r2SCAN meta-GGA predicts that orthorhombic strontium niobium oxynitride (space group Ima2) has an atomic volume of 13.4 A^3/atom.

r2SCAN + SOC gives hexagonal BaCuAs (space group P-6m2) (remark: The undoped crystal's own electrons and holes change the coefficient by 10 μV/K or more up to 10¹⁸ per cm³ at 300 K, up to 10¹⁹ at 600 K and up to 10²⁰ at 900 K, and the second set's often at heavier doping and lower temperature too. Those values hang on the gap, and on giving electrons and holes the same relaxation time. r2SCAN usually makes a gap too narrow. HSE06 gives these bands a gap of 0.55 eV) an intrinsic carrier conc. (T = 300 K) of 2.3e+18 cm^-3, an intrinsic carrier conc. (T = 600 K) of 2.9e+19 cm^-3 and an intrinsic carrier conc. (T = 900 K) of 8.9e+19 cm^-3.

r2SCAN+rVV10 predicts that tetragonal AgGaSnSe4 (space group I-4) (at 300 K) has an ω at 50% κ_ph accumulation (100 nm grains) of 31 1/cm and an ω at 90% κ_ph accumulation (100 nm grains) of 65 1/cm.

r2SCAN + SOC gives holes in orthorhombic Sr3Se2S (space group Immm) a maximum PF/τ at 600 K with a Seebeck coefficient of at least 100 μV/K in magnitude of 19 ×10¹⁰ W/(m K² s).